Computed values

wurtzite GaN in P63mc, Mo on Ga's site, net spin 0 μB at charge +3 and 1 μB at charge +2
functional: HISS
remark: such values missed their lab check
Franck–Condon shift dFC in charge state +3, from the geometry of charge state +2: 0.71 eV
Huang–Rhys S of the final charge state +3 after a vertical transition at the geometry of charge state +2: 12
effective vibrational quantum ħΩ at charge +3 along the generalized coordinate Q between charge states +3 and +2: 54 meV
Franck–Condon shift dFC in charge state +2, from the geometry of charge state +3: 0.73 eV
Huang–Rhys S of the final charge state +2 after a vertical transition at the geometry of charge state +3: 13
effective vibrational quantum ħΩ at charge +2 along the generalized coordinate Q between charge states +3 and +2: 53 meV

monoclinic HfO₂ in P2₁/c, monoclinic, Zr-H pair (Zr(Hf)–Hᵢ), spin magnetic moments of 1 and 0 μB in charge states 0 and -1, respectively, metastable in charge state 0
functional: HISS
remark: one charge is never the lowest (negative U); such values missed their lab check
Franck–Condon shift dFC in charge state 0, from the geometry of charge state -1: 1.84 eV
Franck–Condon shift dFC in charge state -1, from the geometry of charge state 0: 2.17 eV

alpha-quartz SiO2 in P3221, Ir on Si's site, net spin 1 μB at charge -2 and 2 μB at charge -3, in a metastable form at charge -2
functional: DFT (r2SCAN)
remark: the spin is unsure; a lower electronic state was found; an unsure charge correction; such values missed their lab check
Franck–Condon shift dFC in charge state -2, from the geometry of charge state -3: 1.22 eV
Huang–Rhys S of the final charge state -2 after a vertical transition at the geometry of charge state -3: 48
effective vibrational quantum ħΩ at charge -2 along the generalized coordinate Q between charge states -2 and -3: 20 meV
Franck–Condon shift dFC in charge state -3, from the geometry of charge state -2: 1.52 eV
Huang–Rhys S of the final charge state -3 after a vertical transition at the geometry of charge state -2: 50
effective vibrational quantum ħΩ at charge -3 along the generalized coordinate Q between charge states -2 and -3: 25 meV

alpha-Al₂O₃ in R-3c, rhombohedral, Ir substituting for Al, overall spin moment 1 μB when the defect charge is -3, 0 μB when it is -4
functional: HISS
remark: one charge is never the lowest (negative U); an unsure charge correction; such values missed their lab check
Franck–Condon shift dFC in charge state -3, from the geometry of charge state -4: 2.07 eV
Franck–Condon shift dFC in charge state -4, from the geometry of charge state -3: 1.97 eV

4H-SiC, vacancy-vacancy pair (V(Si)–V(Si)), both defect sites at hexagonal (h) Si positions, net magnetization 6 μB in charge state -2 and 5 μB in charge state -3, with charge state -2 in a metastable structure
functional: DFT (r2SCAN)
remark: the same atoms are lower as another defect; the spin is unsure; the pair isn't bound at some charges; such values missed their lab check
Franck–Condon shift dFC in charge state -2, from the geometry of charge state -3: 0.21 eV
Huang–Rhys S of the final charge state -2 after a vertical transition at the geometry of charge state -3: 3.2
effective vibrational quantum ħΩ at charge -2 along the generalized coordinate Q between charge states -2 and -3: 50 meV
Franck–Condon shift dFC in charge state -3, from the geometry of charge state -2: 0.22 eV
Huang–Rhys S of the final charge state -3 after a vertical transition at the geometry of charge state -2: 3.2
effective vibrational quantum ħΩ at charge -3 along the generalized coordinate Q between charge states -2 and -3: 51 meV

β-Si₃N₄, Pd substituting for Si, overall spin moment 2 μB when the defect charge is -2, 1 μB when it is -3
functional: DD-r2SCAN
remark: such values missed their lab check
Franck–Condon shift dFC in charge state -2, from the geometry of charge state -3: 1.24 eV
Huang–Rhys S of the final charge state -2 after a vertical transition at the geometry of charge state -3: 48
effective vibrational quantum ħΩ at charge -2 along the generalized coordinate Q between charge states -2 and -3: 23 meV
Franck–Condon shift dFC in charge state -3, from the geometry of charge state -2: 0.76 eV
Huang–Rhys S of the final charge state -3 after a vertical transition at the geometry of charge state -2: 29
effective vibrational quantum ħΩ at charge -3 along the generalized coordinate Q between charge states -2 and -3: 20 meV

InGaZnO4 in P2/m, Li on Zn's site next to a vacancy of In, with its cations ordered, on the In site with 6 O neighbours at a mean 2.19 Å, net spin 1 μB at charge -1 and 2 μB at charge -2, in a metastable form at charge -1
functional: DD-r2SCAN
remark: may be a broken-symmetry spin state; one charge is never the lowest (negative U); such values missed their lab check
Franck–Condon shift dFC in charge state -1, from the geometry of charge state -2: 1.00 eV
Huang–Rhys S of the final charge state -1 after a vertical transition at the geometry of charge state -2: 30
effective vibrational quantum ħΩ at charge -1 along the generalized coordinate Q between charge states -1 and -2: 28 meV
Franck–Condon shift dFC in charge state -2, from the geometry of charge state -1: 1.42 eV
Huang–Rhys S of the final charge state -2 after a vertical transition at the geometry of charge state -1: 41
effective vibrational quantum ħΩ at charge -2 along the generalized coordinate Q between charge states -1 and -2: 31 meV

beta-Ga2O3 in C2/m, interstitial N, net spin 1 μB at charge +4 and 0 μB at charge +3
functional: HISS
remark: the same atoms are lower as another defect; such values missed their lab check
Franck–Condon shift dFC in charge state +4, from the geometry of charge state +3: 1.92 eV
Huang–Rhys S of the final charge state +4 after a vertical transition at the geometry of charge state +3: 48
effective vibrational quantum ħΩ at charge +4 along the generalized coordinate Q between charge states +4 and +3: 37 meV
Franck–Condon shift dFC in charge state +3, from the geometry of charge state +4: 2.19 eV
Huang–Rhys S of the final charge state +3 after a vertical transition at the geometry of charge state +4: 43
effective vibrational quantum ħΩ at charge +3 along the generalized coordinate Q between charge states +4 and +3: 48 meV

diamond cubic Si, Mn at a substitutional site, overall spin moment 3 μB when the defect charge is 0, 4 μB when it is -1
functional: HISS
remark: may be a broken-symmetry spin state; such values missed their lab check
Franck–Condon shift dFC in charge state 0, from the geometry of charge state -1: 0.12 eV
Huang–Rhys S of the final charge state 0 after a vertical transition at the geometry of charge state -1: 5.9
effective vibrational quantum ħΩ at charge 0 along the generalized coordinate Q between charge states 0 and -1: 20 meV
Franck–Condon shift dFC in charge state -1, from the geometry of charge state 0: 0.12 eV
Huang–Rhys S of the final charge state -1 after a vertical transition at the geometry of charge state 0: 5.9
effective vibrational quantum ħΩ at charge -1 along the generalized coordinate Q between charge states 0 and -1: 20 meV

A-type La₂O₃, Al substituting for La, overall spin moment 0 μB when the defect charge is 0, 1 μB when it is -1
functional: hybrid DFT (HSE06)
remark: depends on the cell's size; from an extrapolated curve; such values missed their lab check
Franck–Condon shift dFC in charge state -1, from the geometry of charge state 0: 0.89 eV
Huang–Rhys S of the final charge state -1 after a vertical transition at the geometry of charge state 0: 28

ordered Hf₀.₅Zr₀.₅O₂ in Pc, monoclinic, Cu substituting for Hf, spin magnetic moments of 3 and 4 μB in charge states +2 and +1, respectively, metastable in charge state +1
functional: DD-r2SCAN
remark: the same atoms are lower as another defect; one charge is never the lowest (negative U); such values missed their lab check
Franck–Condon shift dFC in charge state +2, from the geometry of charge state +1: 1.18 eV
Huang–Rhys S of the final charge state +2 after a vertical transition at the geometry of charge state +1: 33
effective vibrational quantum ħΩ at charge +2 along the generalized coordinate Q between charge states +2 and +1: 30 meV
Franck–Condon shift dFC in charge state +1, from the geometry of charge state +2: 1.24 eV
Huang–Rhys S of the final charge state +1 after a vertical transition at the geometry of charge state +2: 39
effective vibrational quantum ħΩ at charge +1 along the generalized coordinate Q between charge states +2 and +1: 27 meV